DFT results

Calculations on HfNiPdZn in F$\bar{4}$3m with MACE-MPA-0 (machine-learned potential) yield a stiffness matrix element C11 of 129.8 GPa, a stiffness matrix element C12 of 143.8 GPa, a stiffness matrix element C44 of 51.35 GPa and a maximum zone-centre phonon frequency ω$_{max}$ of the modelled cell of 156.6 1/cm. With EAM (force field), we obtain for Cu$_3$MoNi$_3$Ta in P$\bar{6}$m2 (periodic 1/1 multilayer) a stiffness matrix element C11 of 59.90 GPa, a stiffness matrix element C12 of 326.1 GPa, a stiffness matrix element C13 of 81.48 GPa, a stiffness matrix element C33 of 300.3 GPa, a stiffness matrix element C44 of 30.32 GPa and a maximum zone-centre phonon frequency ω$_{max}$ of the modelled cell of 280.3 1/cm. Calculations on Au$_2$In$_3$ in P$\bar{3}$m1 with PET-MAD-S 1.6 (machine-learned potential) yield a stiffness matrix element C11 of 72.58 GPa, a stiffness matrix element C12 of 46.98 GPa, a stiffness matrix element C13 of 47.81 GPa, a stiffness matrix element C33 of 66.54 GPa, a stiffness matrix element C44 of 0.80 GPa and a maximum zone-centre phonon frequency ω$_{max}$ of the modelled cell of 125.2 1/cm. With DFT-PBEsol, we obtain for Co$_3$Pt in I4/mmm a stiffness matrix element C11 of 321.1 GPa, a stiffness matrix element C12 of 206.3 GPa, a stiffness matrix element C13 of 194.6 GPa, a stiffness matrix element C33 of 345.6 GPa, a stiffness matrix element C44 of 149.2 GPa and a Poisson's ratio ν$_H$ in the Hill approximation of 0.305. Calculations on GaGe$_2$Y in P4/mmm with SevenNet-0 (machine-learned potential) yield a stiffness matrix element C11 of 57.49 GPa, a stiffness matrix element C12 of 62.98 GPa, a stiffness matrix element C13 of 61.71 GPa, a stiffness matrix element C33 of 75.92 GPa and a stiffness matrix element C44 of 20.83 GPa. With PET-OMat-S (machine-learned potential), we obtain for Ga$_2$GeLaZn in I4mm a stiffness matrix element C11 of 60.73 GPa, a stiffness matrix element C12 of 68.31 GPa, a stiffness matrix element C13 of 54.72 GPa, a stiffness matrix element C33 of 88.64 GPa, a stiffness matrix element C44 of 25.06 GPa and a maximum zone-centre phonon frequency ω$_{max}$ of the modelled cell of 216.4 1/cm. With SevenNet-0 (machine-learned potential), we obtain for Ir$_2$Si$_3$V in R3m a stiffness matrix element C11 of 228.3 GPa, a stiffness matrix element C12 of 186.7 GPa, a stiffness matrix element C13 of 150.7 GPa, a stiffness matrix element C33 of 195.0 GPa, a stiffness matrix element C44 of -10.46 GPa and a maximum zone-centre phonon frequency ω$_{max}$ of the modelled cell of 350.1 1/cm. Calculations on SrYO2Br in I4mm with MACE-MPA-0 (machine-learned potential) yield a stiffness matrix element C11 of 97.23 GPa, a stiffness matrix element C12 of 11.26 GPa, a stiffness matrix element C13 of 16.54 GPa, a stiffness matrix element C33 of 46.39 GPa, a stiffness matrix element C44 of -40.60 GPa and a maximum zone-centre phonon frequency ω$_{max}$ of the modelled cell of 454.5 1/cm.